First-principles data

At the r²SCAN+U level, Cr5O12 (R-3) shows a shear modulus of 28 GPa and a modulus of elasticity of 63 GPa.

At the DFT (r2SCAN) level, a NdCrB4(110) slab (Pbam) shows a surface energy per unit area of 2.52 J m-2.

According to r²SCAN+rVV10, BiInS2 (P63/mcm) has a formation energy per atom of -0.56 eV/atom.

According to r²SCAN+rVV10, K2MnV2O7 (P-421m) has a shear modulus of 17 GPa and a modulus of elasticity of 46 GPa.

At the hybrid DFT (HSE06) level, TmBiO3 (R3c) shows a density ρ of 8.99 g/cm^3 and an E_compound − E_competing phases of 44 meV/atom.

At the DFT (r2SCAN) level, the (211) surface of PbTh3O8 (P4/nbm) shows a surface energy per unit area of 0.97 J m-2.

According to DFT (r2SCAN), Hf2V2WO12 (Pbcn) has a density ρ of 4.67 g/cm^3, an E_compound − E_competing phases of 5 meV/atom and an E_coh of 6.70 eV/atom.

At the DD-r²SCANH with spin-orbit coupling level, YAlF6 (R-3) shows a minimum direct energy gap less the fundamental gap with the dielectric-dependent hybrid DD-r²SCANH of 0.00 eV.

According to strained cells' stresses (r²SCAN), SiTe2 (Fdd2) (temperature: 900, bands: hse06, carriers: electrons, doping: 19) has a longitudinal modulus used as AMSET input of 26 GPa.

At the DFT (r2SCAN) level, Ta2Ni4Al (R-3m) shows a density ρ of 11.37 g/cm^3, an E_compound − E_competing phases of 115 meV/atom, an E_coh of 5.75 eV/atom and an electronic density of states at the Fermi level N(EF) of 0.67 per eV per atom.

According to DFT (PBEsol), CaAg5 (F-43m) has a shear modulus of 28 GPa and a modulus of elasticity of 75 GPa.

At the hybrid DFT (HSE06) level, CdBeTeSe (R3m) shows a V/N of 25.5 A^3/atom.

At the r²SCAN+rVV10 level, the (10-14) surface of TlScTe2 (R-3m) shows a surface energy per unit area of 0.40 J m-2.

According to DFT (r2SCAN), a Ta2CN(20-23) slab (P63/mmc) has a surface energy per unit area of 2.69 J m-2.

According to r²SCANh, chalcopyrite TlAgS2 has a formation energy per atom of -0.25 eV/atom.

At the DFT (r2SCAN) level, a C11b NbSi2(103) slab shows a workfunction of 4.39 eV. In experiments on NbSi2 (P6222), the work function is 4.34 eV.